DFT results

crystal & case & functional & remark & result \\
\hline
bare (0001)-oriented β-Si$_{3}$N$_{4}$ surface & N atom (bonded to 2 C and Ta, and to Si of the surface; N-C 1.49 to 1.50 Å, N-Ta 2.38 Å, N-surface Si 1.85 Å) of intact adsorbed Ta(NMe2)5, 0.67 nm⁻² coverage & r2SCAN ΔSCF on r2SCAN+rVV10 geometries & not checked against measurements; the surface is metastable, as it has a lower form; at best metastable, as a reacted form is lower & core-level N 1s binding-energy shift relative to N bonded to 2 C and Ta in gaseous Ta(NMe2)5, a mean over 5 such atoms 2.01 eV; N 1s ΔE$_{i}$, initial-state part, relative to N bonded to 2 C and Ta in gaseous Ta(NMe2)5, averaged over 5 such atoms 3.05 eV; ΔE$_{FS}$(N 1s) relative to N bonded to 2 C and Ta in gaseous Ta(NMe2)5, mean over 5 such atoms -1.04 eV \\
bare Ge(100), with buckled dimers (p(2×2)) & N atom (in C2H6N; bonded to 2 C, and to Ge of the surface) of the adsorbed product of the step Hf(NMe2)3* → Hf(NMe2)2* + NMe2* (earlier: Hf(NMe2)4 dissociates at its bond to NMe2), coverage 0.78 per nm² & PBEsol ΔSCF on r2SCAN+rVV10 geometries & not checked against measurements; the product may have lower forms & N 1s BE shift from N attached to 2 C and one Hf in TDMAHf vapor -0.30 eV \\